Simulation summary

At the DFT (r2SCAN) level, the GSF configuration at 50% of the 1/6[11-2] slip vector on (111) in a chemically disordered fcc Cu0.917Au0.083 alloy (in the absence of segregation) (remark: not checked against measurements) shows a generalized stacking fault energy of 163 mJ/m².
According to DFT (r2SCAN), the 0.5 point of the 1/3[1-100] slip path on (0001) in random hcp Ru0.5Re0.5 (in the absence of segregation) (remark: not checked against measurements) has a generalized stacking fault energy of 921 mJ/m².
At the DFT (r2SCAN) level, the 0.5 point of the 1/3[1-100] slip path on (0001) in random hcp Ru0.917Ta0.083 (in the absence of segregation) (remark: not checked against measurements) shows a generalized stacking fault energy of 838 mJ/m².
At the RPBE on r2SCAN geometries level, the GSF configuration at 50% of the 1/6[11-2] slip vector on (111) in a chemically disordered fcc Cu0.75Ni0.25 alloy (in the absence of segregation) (remark: not checked against measurements) shows a generalized stacking fault energy of 184 mJ/m².
According to PBEsol on r2SCAN geometries, the GSF configuration at 50% of the 1/6[11-2] slip vector on (111) in a chemically disordered fcc Cu0.5Au0.5 alloy (in the absence of segregation) (remark: not checked against measurements) has a generalized stacking fault energy of 125 mJ/m².
According to PBEsol on r2SCAN geometries, the 0.5 point of the 1/3[1-100] slip path on (0001) in random hcp Ru0.667W0.333 (in the absence of segregation) (remark: not checked against measurements) has a generalized stacking fault energy of 628 mJ/m².
At the RPBE on r2SCAN geometries level, the midpoint of the slip by 1/3[1-100] on (0001) in a random hcp Ru0.833Pt0.167 alloy (without segregation) (remark: not checked against measurements) shows a generalized stacking fault energy of 694 mJ/m².
At the RPBE on r2SCAN geometries level, the GSF configuration at 50% of the 1/6[11-2] slip vector on (111) in a chemically disordered fcc Au0.917Pd0.083 alloy (in the absence of segregation) (remark: not checked against measurements) shows a generalized stacking fault energy of 81.4 mJ/m².
At the DFT (r2SCAN) level, the midpoint of the slip by 1/2[1-11] on (110) in a random bcc Mo0.5Nb0.5 alloy (without segregation) (remark: not checked against measurements) shows a generalized stacking fault energy of 1279 mJ/m².
At the PBEsol on r2SCAN geometries level, the GSF configuration at 50% of the 1/6[11-2] slip vector on (111) in a chemically disordered fcc Ag0.917Sn0.083 alloy (in the absence of segregation) (remark: not checked against measurements) shows a generalized stacking fault energy of 94.4 mJ/m².
At the PBEsol on r2SCAN geometries level, the GSF configuration at 50% of the 1/6[11-2] slip vector on (111) in a chemically disordered fcc Cu0.75Pd0.25 alloy (in the absence of segregation) (remark: not checked against measurements) shows a generalized stacking fault energy of 180 mJ/m².
At the DFT (r2SCAN) level, the midpoint of the slip by 1/3[1-100] on (0001) in a random hcp Ru0.667Rh0.333 alloy (without segregation) (remark: not checked against measurements) shows a generalized stacking fault energy of 780 mJ/m².